Simulation summary

Compound  Symmetry  Case  Functional  Remark  Result  measured
magnesium germanium nitride (MgGeN2)  P3m1, No. 156  (11-20) slab, t_film = 6.4 Å  PBEsol+D3  -  electron affinity 3.88 eV  -
Ca2BaF6  Immm, No. 71  -  DFT-PBE  -  lowest optical phonon at the zone centre (negative if imaginary) 105.7 cm⁻¹  -
SnZnBr6  R3, No. 146  -  HSE06@PBE  -  theoretical band gap 2.89 eV  -
Fe2SeTe  P-6m2  -  WC  -  magnetic moment 1.08 μB/atom  -
CsRbI2  -  (11-20) film, about 11 Å thick ({110} on the underlying cubic axes), with K for the outermost Rb  DFT (LDA)  -  electron affinity 2.26 eV  -
cupric bromide (CuBr2)  C2/m, No. 12  at a (001) biaxial strain of -0.8%  DFT (LDA)  -  density of states within about 0.4 eV of the Fermi level 0.617 states/eV per atom  -
Zn3CdTe4  P-43m  -  DFT (LDA)  -  highest zone-centre vibration of the computed cell 184.0 cm⁻¹; energy of mixing from ZnTe and CdTe in the F-43m structure 10.02 meV/atom  -
Zr2HfN3  Immm, No. 71  (001) slab, t_film = 4.8 Å  optB86b-vdW  -  work function 3.43 eV  -
defect chalcopyrite zinc gallium selenide  -  -  DFT-PBE  -  density 4.932 g/cm³; mean distance to the nearest neighbour 2.460 Å; lattice constant a 5.629 Å; lattice constant c 11.07 Å; mean distance from Ga to its 4 nearest neighbours 2.455 Å  density 5.21 g/cm³ (defect chalcopyrite, structure type marked uncertain), a = 5.496, c = 10.99 Å (thiogallate)
cesium chloride (CsCl)  -  (110)-oriented slab, roughly 8 angstroms thick  DFT (LDA)  -  ionization potential 5.64 eV  -
ordered Si0.25Ge0.75C  Pm-3m, No. 221  -  r2SCAN+rVV10  doubtful  density of states within about 0.4 eV of the Fermi level 0.274 states/eV per atom  -
tantala (Ta2O5)  Cmmm, No. 65  (010) slab, t_film = 13.0 Å  DFT-PBE  doubtful: it includes the strain energy of another functional's geometry  surface energy 0.60 J/m2  -
indium (In)  -  (001)-oriented slab, roughly 12 angstroms thick  DFT-PBE  -  theoretical band gap 0.00 eV  -
indium(III) fluoride (InF3)  R-3c, No. 167  (11-20) slab, t_film = 8.1 Å  DFT-PBEsol  -  surface energy 0.71 J/m2  -
MoWNb2Se8  Pmm2, No. 25  V_Se^0 (next to 2 Mo and 1 Nb), 24-atom supercell  r2SCAN+D3(BJ)  -  mean outward shift of the defect site's first shell of neighbours -0.136 Å  -
TiGeO4  Cmmm, No. 65  (010) slab, t_film = 9.8 Å  DFT-PBE  -  surface energy 0.96 J/m2  -